First-principles data

We ran BEEF-vdW on Lu substituting for Sc (Lu(Sc)) in tetragonal ScCuGa2 (No. 123) (1 in 8) and found that its electronic density of states near the Fermi level (within about 0.4 eV) is 0.509 states/eV per atom.

When hexagonal Ca3IrAl3Si2 (No. 189) is calculated with PBEsol, the minimum optical phonon frequency ω_min at the Γ point (imaginary modes negative) is 114.4 cm-1.

We ran r²SCAN on the (100) surface of Ag2ZnSiO4 (I-4) (4.9 Å film) and found that its mean NN distance is 1.780 Å, its distance between the top and bottom atomic planes of the slab is 4.146 Å and its minimum nearest-neighbour distance is 1.594 Å.

We ran M06-HF on monoclinic RbSc5Te2Se6 (No. 8) and found that its calculated band-gap energy is 6.45 eV.

When In3Ga2Te5 (C2/m) is calculated with r²SCAN+SOC, the electronic density of states near the Fermi level (within about 0.4 eV) is 0.406 states/eV per atom.

We ran r²SCAN on In substituting for Zn (In(Zn)) (site 1 of 3) in orthorhombic HgZn2O3 (No. 43) (1 in 8) and found that its ΔE_sub is -0.30 eV.

When tetragonal AgIn8 (110) (No. 139) (13.9 Å film) is calculated with HSE06, the E_vac − E_F is 4.11 eV.

We ran MS-B86bl on tetragonal YNi2SiP (No. 107) and found that its electronic density of states near the Fermi level (within about 0.2 eV) is 0.404 states/eV per atom.

When 6H-ZnS is calculated with HSE06, the calculated widest gap in the density of states around E_F is 3.313 eV and the calculated energy of the lowest unoccupied state relative to the highest occupied state is 3.313 eV. Measurements on it find a band gap of 3.84 eV (6H).

We ran SevenNet-0 (machine-learned potential) on cubic KReCl6 (No. 225) and found that its Hill-averaged Poisson ratio is 0.311, its polycrystalline longitudinal sound velocity is 2.420 km/s, its isotropic aggregate V_S is 1.268 km/s and its Debye temperature from elastic constants is 121.3 K.

When Pb substituting for Al (Pb(Al)) in orthorhombic Hf3AlN (No. 63) (1 in 6) is calculated with AM05, the electronic density of states near the Fermi level (within about 0.4 eV) is 0.494 states/eV per atom.

We ran HISS on the (100) surface of V8N (P42/mnm) (4.3 Å film) (remark: doubtful: it includes the strain energy of another functional's geometry) and found that its specific surface energy is 3.05 J m-2.